At the DFT (PBEsol) level, tetragonal GaMg2ScY2 (P4/mmm) shows a volumetric mass density of 4.00 g cm⁻³ and an electronic density of states at the Fermi level N(EF) of 0.96 per eV per atom. At the isotropic Eliashberg theory in r²SCAN level, Zr4Ni3AuPb4 (P-43m) shows an isotropic Eliashberg Tc (r2SCAN) of 0.0 K.